Calculated properties

Crystal & Space group & Case & Functional & Lowest principal value of the elastic dipole (positive if it expands the crystal) (charge +1, Fermi level at the valence band top) [eV] & Middle principal value of the elastic dipole (positive if it expands the crystal) (charge +1, Fermi level at the valence band top) [eV] & Highest principal value of the elastic dipole (positive if it expands the crystal) (charge +1, Fermi level at the valence band top) [eV] \\
\hline
C (carbon) & Fd-3m, #227 & B(C)-S(C) associate, minimum-energy configuration at every charge state & DFT-HSE06 & 24.4 & 26.2 & 26.2 \\